Formula & Symmetry & Theory & Result \\
\hline
KGe$_2$N$_3$ & #36 & DFT (r2SCAN) & number of 2p electrons per nitrogen atom in filled states 4.4; band center ε_2p − E$_{VBM}$ of occupied N states -2.92 eV \\
Nb3TeBr4Cl3 & P3m1 & r2SCAN+rVV10 & number of 4d electrons per niobium atom in filled states 4.0; band center ε_4d − E$_{VBM}$ of occupied Nb states -2.51 eV; number of 5s electrons per tellurium atom in filled states 1.8; band center ε_5s − E$_{VBM}$ of occupied Te states -10.64 eV; number of 5p electrons per tellurium atom in filled states 4.0; band center ε_5p − E$_{VBM}$ of occupied Te states -2.13 eV \\